Simulation summary

r2SCAN ΔSCF on r2SCAN+rVV10 geometries run on Ir(111) with a quarter monolayer of O adsorbed at fcc hollows in a (2×2) pattern, C atom (in CO; bonded to O, and to Ir of the surface) of reacted Cr(CO)6 (split into C4CrO4 (on Ir), CO2 (with O from the slab, with no bond to the surface) and CO (on Ir)), surface coverage 0.98 nm⁻² (remark: not checked against measurements; other products may be lower) finished: C 1s BE shift (adsorbate-free surface WF added, ref. C bound to O and Cr in Cr(CO)6 gas) = -1.73 eV, initial-state part of the C 1s shift (relative to C bonded to O and Cr in gaseous Cr(CO)6, after adding the adsorbate-free surface's work function) = 0.78 eV, final-state (screening) part of the C 1s shift (relative to C bonded to O and Cr in gaseous Cr(CO)6, after adding the adsorbate-free surface's work function) = -2.51 eV
r²SCAN run on charge-compensated La/Y co-doped polar orthorhombic HfO2 (Pca2_1) with La on 3.12% and Y on 3.12% of cation sites and vacancies on 1.56% of O sites, cell and ions relaxed to zero stress, single Hf30LaYO63 SQS cell, single-domain state, 1 along the long axis, 3 along P measured from the fluorite phase (remark: not checked against measurements) finished: d33 = -1.9 pm/V, d31 = -3.2 pm/V, d32 = -2.4 pm/V, d15 = -3.4 pm/V, d24 = 6.1 pm/V, thin-film piezoelectric coefficient d33,f along c, substrate-clamped = -3.55 pm/V
HSE06 on r2SCAN geometries run on non-crystalline In–Ga–Zn oxide with [In]:[Ga]:[Zn] = 2:3:1, In atom (bonded to 5 O; 3.97 Å from the defect) at an O vacancy holding one H (charge -1; as H on metal; the missing O was bonded to 2 In, 1 Ga and 1 Zn; nearest metals In at 1.7 Å, Zn at 2.2 Å, Ga at 2.3 Å, In at 3.1 Å and Ga at 3.4 Å) (remark: such values missed their lab check, which had only other elements; a learned potential made the glass; it may ionize in a larger cell; metals trap two of the electrons, and in HSE06 such forms are almost never as stable as charge +1; the sign means little, as η is near 1) finished: ¹¹⁵In quadrupolar coupling constant C_Q = 229 MHz
LDA run on polar orthorhombic (Pca21) HfO2 with S on 3.12% of the anion sites, stress-free, Hf32O62S2 cell, uniform polarization reversal through the tetragonal structure (remark: the same calculation in r2SCAN+rVV10 missed its lab check; the tetragonal structure is distorted; real films switch at far lower fields) finished: intrinsic coercive field from the maximum slope of the switching path, forward = 21.2 MV/cm, ideal coercive field from the steepest point of the switching energy profile, backward = 22.4 MV/cm